Computed values

Q: What does r²SCAN give for NaCa3SbO6 (space group R-3c)?
A: The field gradient Vzz (O) is 6.96 ×10²¹ V/m², the field gradient's asymmetry (O) is 0.15, the quadrupole coupling size (O) is 4.31 MHz and the highest NQR line (O) is 1.29 MHz.

Task: estimate the r²SCAN result for PdPtIn (space group C2/m, #12).
Answer: field gradient Vzz (Pd) 4.91 ×10²¹ V/m², field gradient's asymmetry (Pd) 0.06, quadrupole coupling size (Pd) 78.4 MHz, highest NQR line (Pd) 23.5 MHz, field gradient Vzz (In) 5.72 ×10²¹ V/m² and field gradient's asymmetry (In) 0.01

Task: estimate the r2SCAN+rVV10 result for La4YTe5 (space group I4/m, #87).
Answer: field gradient Vzz (La) 1.23 ×10²¹ V/m², field gradient's asymmetry (La) 0.85, quadrupole coupling size (La) 6.14 MHz, highest NQR line (La) 1.21 MHz, field gradient Vzz (Y) 3.33 ×10²¹ V/m² and field gradient's asymmetry (Y) 0.00

Q: What does r²SCAN give for ordered Ba0.125Sr0.75Ca0.125 (space group Pm-3, #200)?
A: The field gradient Vzz (Ba) is 0.00 ×10²¹ V/m², the field gradient Vzz (Sr) is 4.41 ×10²¹ V/m², the field gradient's asymmetry (Sr) is 0.33, the quadrupole coupling size (Sr) is 32.5 MHz, the highest NQR line (Sr) is 5.38 MHz and the field gradient Vzz (Ca) is 0.00 ×10²¹ V/m².